DFT results

B2 RhAl [Pm-3m], Co dopant on a Rh site, on 1 of 16 sublattice sites / DFT (r2SCAN) / DOS within ~0.4 eV of EF: 0.311 states/eV per atom
Ni6InGaN [F-43m] / DFT (PBEsol) / DOS within ~0.4 eV of EF: 0.635 states/eV per atom / mixing enthalpy with respect to Fm-3m Ni6In2N and Fm-3m Ni6Ga2N: 15.45 meV/atom
Ta2WN3 [P31m], Mo dopant on a Ta site, on 1 of 12 sublattice sites / DFT (LDA) (remark: doubtful: the cells may differ in a second way, such as a distortion that only some of them made, so their differences needn't come from the stated change) / DOS within ~0.4 eV of EF: 0.427 states/eV per atom
TiAu3Zn2 [P4/mmm], Mg dopant on a Zn site, on 1 of 8 sublattice sites / DFT (PBEsol) / DOS within ~0.4 eV of EF: 0.525 states/eV per atom / spin polarization P close to the Fermi level: 5.86 % / highest spin moment of any atom: 0.647 Bohr magnetons
MgHf3Pd4 [P4/mmm], neutral Mg vacancy, 32-atom supercell / MGGAC / DOS within ~0.4 eV of EF: 0.768 states/eV per atom
Mg3Y3PdCuAl [P3], neutral O interstitial, 27-atom supercell / hybrid DFT (HSE06) / DOS within ~0.4 eV of EF: 0.547 states/eV per atom
Ga8As3Sb5 [P1] / MS-B86bl / DOS within ~0.4 eV of EF: 0.042 states/eV per atom
Li2RhGa [F-43m], neutral Rh vacancy, 32-atom supercell / rSCAN / DOS within ~0.4 eV of EF: 0.328 states/eV per atom
ordered CaNi2P0.5As1.5 [C222], Sb dopant on an As site (4-fold site), on 1 of 9 sublattice sites / DFT (r2SCAN) / DOS within ~0.4 eV of EF: 0.560 states/eV per atom
Ta2Mo [P-3m1], neutral Mo vacancy, 36-atom supercell / TASK / DOS within ~0.4 eV of EF: 0.953 states/eV per atom
Mo2WNi3P3 [Amm2] / BEEF-vdW / DOS within ~0.4 eV of EF: 0.664 states/eV per atom / mixing enthalpy with respect to P-62m WNiP and P-62m MoNiP: -2.589 meV/atom
Y2PtAl6Ge4 [R-3m] / SOGGA11 / DOS within ~0.4 eV of EF: 0.226 states/eV per atom